Simulation summary

| Compound | Theory | Work of separation per unit area [J m-2] | Shortest distance across the interface [angstrom] | Interfacial dipole shift [eV] |
|---|---|---|---|---|
| CaSe(100) [Fm-3m] on CuAlTe2(001) [I-42d] | r²SCAN+rVV10 | 0.239 | 3.45 | -0.307 |
| ZrSiO4(100) [I4_1/amd] on Ba4Ta2O9(10-12) [P6_3/m] | r²SCAN+rVV10 | 0.963 | 2.08 | 2.47 |